{"compound": "TaAl", "space_group": "R-3m", "system": "(11-20) surface, 4.4 Å film", "method": "DFT (PBE)", "average nearest-neighbor distance ⟨dNN⟩ [Å]": 2.747, "film thickness t from the outermost nuclear positions [Å]": 2.857, "minimum distance between any two atoms [Å]": 2.563}
{"compound": "β-GaSe", "system": "atomically thin sheet, 4-layer-thick film", "method": "PBE+D3(BJ)", "average nearest-neighbor distance ⟨dNN⟩ [Å]": 2.467, "distance between the outermost atomic planes [Å]": 28.76, "mean layer spacing [Å]": 7.978}
{"compound": "hexagonal ZrNbN2", "space_group": "P-6m2", "system": "(11-20) slab, film thickness 7.6 Å", "method": "DFT (PBEsol)", "average nearest-neighbor distance ⟨dNN⟩ [Å]": 2.116, "film thickness t from the outermost nuclear positions [Å]": 6.115, "minimum distance between any two atoms [Å]": 2.015}
{"compound": "tetragonal ZrCo2Si2", "space_group": "I4/mmm", "system": "(100) slab, film thickness 5.6 Å", "method": "DFT (PBEsol)", "average nearest-neighbor distance ⟨dNN⟩ [Å]": 2.322, "film thickness t from the outermost nuclear positions [Å]": 3.989, "minimum distance between any two atoms [Å]": 2.170}
{"compound": "delta′-Ti2N", "system": "(101) slab, film thickness 11.2 Å", "method": "DFT (PBEsol)", "average nearest-neighbor distance ⟨dNN⟩ [Å]": 2.002, "film thickness t from the outermost nuclear positions [Å]": 9.852, "minimum distance between any two atoms [Å]": 1.904}
{"compound": "monoclinic MoWS4", "space_group": "Pm", "system": "atomically thin sheet, 2-layer-thick film", "method": "PBE+D3(BJ)", "average nearest-neighbor distance ⟨dNN⟩ [Å]": 2.403, "distance between the outermost atomic planes [Å]": 9.184, "mean layer spacing [Å]": 6.043}
{"compound": "CoNiGeSi", "space_group": "Pmc21", "system": "(010) surface, 17.5 Å film", "method": "DFT (PBEsol)", "average nearest-neighbor distance ⟨dNN⟩ [Å]": 2.274, "film thickness t from the outermost nuclear positions [Å]": 16.15, "minimum distance between any two atoms [Å]": 2.222}
{"compound": "rhombohedral Al2AsSb", "space_group": "R3m", "system": "(11-20) slab, film thickness 6.3 Å", "method": "DFT (r2SCAN)", "average nearest-neighbor distance ⟨dNN⟩ [Å]": 2.497, "film thickness t from the outermost nuclear positions [Å]": 4.906, "minimum distance between any two atoms [Å]": 2.418}
{"compound": "TiZrNTe2", "space_group": "R3m", "system": "sheet, 2 layers", "method": "PBE+D3(BJ)", "average nearest-neighbor distance ⟨dNN⟩ [Å]": 2.475, "distance between the outermost atomic planes [Å]": 16.23, "mean layer spacing [Å]": 9.828}
{"compound": "YTaO4", "space_group": "I-4m2", "system": "(100) surface, 6.0 Å film", "method": "DFT (PBE)", "average nearest-neighbor distance ⟨dNN⟩ [Å]": 1.983, "film thickness t from the outermost nuclear positions [Å]": 5.338, "minimum distance between any two atoms [Å]": 1.848}
{"compound": "HfZrO4", "space_group": "Pmmn", "system": "(100) surface, 3.6 Å film", "method": "DFT (PBEsol)", "average nearest-neighbor distance ⟨dNN⟩ [Å]": 1.979, "film thickness t from the outermost nuclear positions [Å]": 1.901, "minimum distance between any two atoms [Å]": 1.969}
{"compound": "monoclinic MoNbS4", "space_group": "Cm", "system": "atomically thin sheet, 1L", "method": "PBE+D3(BJ)", "average nearest-neighbor distance ⟨dNN⟩ [Å]": 2.422, "distance between the outermost atomic planes [Å]": 3.135, "a [Å]": 3.248, "b-axis lattice constant [Å]": 5.633}
{"compound": "NaCl", "system": "(110)-cut slab, roughly 8 Å in thickness, outermost Na sites occupied by Ag", "method": "DFT (PBE)", "average nearest-neighbor distance ⟨dNN⟩ [Å]": 2.682, "distance between the outermost atomic planes [Å]": 6.088, "substituent–host nearest-neighbor distance in the film [Å]": 2.662}
{"compound": "tetragonal InSc2Y2N5", "space_group": "I4/mmm", "system": "(110) slab, film thickness 7.1 Å", "method": "DFT (PBE)", "average nearest-neighbor distance ⟨dNN⟩ [Å]": 2.258, "film thickness t from the outermost nuclear positions [Å]": 4.820, "minimum distance between any two atoms [Å]": 2.154}
{"compound": "hexagonal YLa", "space_group": "P-6m2", "system": "(11-20) slab, film thickness 9.0 Å", "method": "DFT (PBEsol)", "average nearest-neighbor distance ⟨dNN⟩ [Å]": 3.502, "film thickness t from the outermost nuclear positions [Å]": 7.276, "minimum distance between any two atoms [Å]": 3.491}
{"compound": "Sc2GaN3", "system": "(10-10) film, about 8 Å thick ({211} on the underlying cubic axes), with Bi for the outermost Sc", "method": "DFT (PBEsol)", "average nearest-neighbor distance ⟨dNN⟩ [Å]": 2.089, "distance between the outermost atomic planes [Å]": 7.423, "substituent–host nearest-neighbor distance in the film [Å]": 2.191}
{"compound": "hexagonal V3Ta2Si", "space_group": "P63/mmc", "system": "(10-10) slab, film thickness 12.8 Å", "method": "DFT (PBE)", "average nearest-neighbor distance ⟨dNN⟩ [Å]": 2.555, "film thickness t from the outermost nuclear positions [Å]": 11.64, "minimum distance between any two atoms [Å]": 2.151}
{"compound": "cubic AgI", "space_group": "Fm-3m", "system": "(110) slab, film thickness 10.6 Å", "method": "DFT (PBEsol)", "average nearest-neighbor distance ⟨dNN⟩ [Å]": 2.901, "film thickness t from the outermost nuclear positions [Å]": 8.552, "minimum distance between any two atoms [Å]": 2.826}
{"compound": "theta-Al2O3", "system": "(110) slab, film thickness 5.7 Å", "method": "DFT (PBE)", "average nearest-neighbor distance ⟨dNN⟩ [Å]": 1.784, "film thickness t from the outermost nuclear positions [Å]": 5.001, "minimum distance between any two atoms [Å]": 1.726}
{"compound": "hexagonal Pt2Si3", "space_group": "P63/mmc", "system": "(0001) slab, film thickness 6.0 Å", "method": "DFT (PBE)", "average nearest-neighbor distance ⟨dNN⟩ [Å]": 2.423, "film thickness t from the outermost nuclear positions [Å]": 4.035, "minimum distance between any two atoms [Å]": 2.365}
{"compound": "rhombohedral SnPb4Te5", "space_group": "R-3m", "system": "(11-20) slab, film thickness 6.8 Å", "method": "DFT (r2SCAN)", "average nearest-neighbor distance ⟨dNN⟩ [Å]": 3.084, "film thickness t from the outermost nuclear positions [Å]": 4.531, "minimum distance between any two atoms [Å]": 3.009}
{"compound": "monoclinic V2Cd2O7", "space_group": "C2/m", "system": "(110) slab, film thickness 11.1 Å", "method": "DFT (PBE)", "average nearest-neighbor distance ⟨dNN⟩ [Å]": 1.817, "film thickness t from the outermost nuclear positions [Å]": 10.08, "minimum distance between any two atoms [Å]": 1.702}
{"compound": "2H-MoTe2", "space_group": "P63/mmc", "system": "sheet, 3 layers", "method": "rev-vdW-DF2", "average nearest-neighbor distance ⟨dNN⟩ [Å]": 2.732, "distance between the outermost atomic planes [Å]": 17.79, "mean layer spacing [Å]": 7.085}
{"compound": "trigonal YLaS3", "space_group": "P3m1", "system": "(11-20) slab, film thickness 6.7 Å", "method": "DFT (PBEsol)", "average nearest-neighbor distance ⟨dNN⟩ [Å]": 2.647, "film thickness t from the outermost nuclear positions [Å]": 5.390, "minimum distance between any two atoms [Å]": 2.499}
{"compound": "In2GaAsSb2", "space_group": "Imm2", "system": "(010) surface, 20.2 Å film", "method": "DFT (PBE)", "average nearest-neighbor distance ⟨dNN⟩ [Å]": 2.665, "film thickness t from the outermost nuclear positions [Å]": 18.39, "minimum distance between any two atoms [Å]": 2.601}
{"compound": "hexagonal NbSe2", "space_group": "P63/mmc", "system": "atomically thin sheet, 3-layer-thick film", "method": "PBE+D3(BJ)", "average nearest-neighbor distance ⟨dNN⟩ [Å]": 2.596, "distance between the outermost atomic planes [Å]": 16.05, "mean layer spacing [Å]": 6.335}
{"compound": "trigonal WTiN", "space_group": "P3m1", "system": "(11-20) slab, film thickness 7.5 Å", "method": "DFT (PBE)", "average nearest-neighbor distance ⟨dNN⟩ [Å]": 2.037, "film thickness t from the outermost nuclear positions [Å]": 6.033, "minimum distance between any two atoms [Å]": 1.970}
{"compound": "Co", "system": "(001) film, about 10 Å thick, with Ir for the outermost Co", "method": "DFT (PBEsol)", "average nearest-neighbor distance ⟨dNN⟩ [Å]": 2.446, "distance between the outermost atomic planes [Å]": 8.993, "substituent–host nearest-neighbor distance in the film [Å]": 2.567}
{"compound": "rhombohedral SnGe4STe4", "space_group": "R3m", "system": "(11-20) slab, film thickness 4.2 Å", "method": "DFT (PBEsol)", "average nearest-neighbor distance ⟨dNN⟩ [Å]": 2.667, "film thickness t from the outermost nuclear positions [Å]": 2.353, "minimum distance between any two atoms [Å]": 2.391}
{"compound": "α-Fe", "system": "(111) slab, film thickness 4.8 Å", "method": "DFT (PBEsol)", "average nearest-neighbor distance ⟨dNN⟩ [Å]": 2.367, "film thickness t from the outermost nuclear positions [Å]": 3.800, "minimum distance between any two atoms [Å]": 2.332}
{"compound": "CdCl2-type CoCl2", "system": "atomically thin sheet, 2-layer-thick film", "method": "r2SCAN+rVV10", "average nearest-neighbor distance ⟨dNN⟩ [Å]": 2.427, "distance between the outermost atomic planes [Å]": 8.413, "mean layer spacing [Å]": 5.753}
{"compound": "TlNa", "system": "(001)-cut slab, roughly 8 Å in thickness, outermost Na sites occupied by Mg", "method": "DFT (PBEsol)", "average nearest-neighbor distance ⟨dNN⟩ [Å]": 3.158, "distance between the outermost atomic planes [Å]": 5.982, "substituent–host nearest-neighbor distance in the film [Å]": 3.102}